Task: estimate the DFT-PBEsol result for GaAl3BP5 [R3m].
Answer: computed electronic band gap 0.97 eV

Task: estimate the DFT-HSE06 result for Ge2Bi2S2Te3 [R3m] (+1.6% biaxial strain in the (0001) plane, other dimensions held).
Answer: computed electronic band gap 0.86 eV

Q: What does PBEsol0 give for AuZnInSe3 [Cm]?
A: The computed electronic band gap is 0.67 eV.

Q: What does r2SCANh give for In5AlP6 [Pm]?
A: The computed electronic band gap is 1.88 eV.

Task: estimate the DFT-HSE06 result for Ba2ScBiO6 [P4/mmm] (P4/mmm order with 33% unlike pairs) (remark: doubtful).
Answer: computed electronic band gap 0.37 eV

Task: estimate the GAM result for TaNb3Ni2Si4 [Cm].
Answer: computed electronic band gap 0.00 eV

Task: estimate the DFT-HSE06 result for Au3NbS3Se [R3m].
Answer: computed electronic band gap 1.32 eV

Q: What does HSE06+D3(BJ) give for Ba2BiSb3O8 [Cm]?
A: The computed electronic band gap is 4.08 eV.

Task: estimate the r2SCAN+SOC result for Hf2Te [C2/m] (+3% biaxial strain in the (001) plane, other dimensions held).
Answer: computed electronic band gap 0.00 eV

Q: What does DFT-r2SCAN give for MoPd5Te [P4/mmm]?
A: The computed electronic band gap is 0.00 eV.

Q: What does rVV10 give for C7H6N4S [P-1]?
A: The computed electronic band gap is 1.90 eV.

Q: What does DFT-HSE06 give for HfNb3O6 [R-3]?
A: The computed electronic band gap is 2.01 eV.

Q: What does OFR2 give for TbRu2CP [Cmcm]?
A: The computed electronic band gap is 0.00 eV.

Task: estimate the DFT-PBEsol result for Na3AuTe2 [I4132] (+2.4% uniaxial strain along [111]).
Answer: computed electronic band gap 2.04 eV

Task: estimate the HSE06+D3(BJ) result for ZrSnPt3Se10 [P3m1] (+0.8% biaxial strain in the (0001) plane).
Answer: computed electronic band gap 0.00 eV

Q: What does DFT (LDA) give for AuO2F [C2221] (remark: doubtful: it relaxed to a cell whose proportions differ from the given one's by over 8%)?
A: The computed electronic band gap is 0.38 eV.

Q: What does DFT-HSE06 give for Ru2CuNiAl4 [P4mm]?
A: The computed electronic band gap is 0.00 eV.

Q: What does MS-B86bl give for Sr6In2O [Fm-3m] (+1% uniaxial strain along [111], other dimensions held)?
A: The computed electronic band gap is 0.00 eV.

Q: What does PBEsol+DMFT give for CoIr2Si4 [C2/m]?
A: The computed electronic band gap is 0.00 eV.

Q: What does DFT-HSE06 give for InGa4P2As3 [Imm2] (-3% uniaxial strain along [010])?
A: The computed electronic band gap is 1.52 eV.

Task: estimate the HSE12s result for Co3Au3Sn2 [Pm] (-2% uniaxial strain along [010]).
Answer: computed electronic band gap 0.00 eV

Q: What does DFT (LDA) give for Ta2MnRu [P4/mmm]?
A: The computed electronic band gap is 0.00 eV.

Q: What does DD-RSH-CAM give for InGaAl5Sb7 [R3m]?
A: The computed electronic band gap is 0.97 eV.

Q: What does DFT-HSE06 give for Ti4MnCu [P4/mmm]?
A: The computed electronic band gap is 0.00 eV.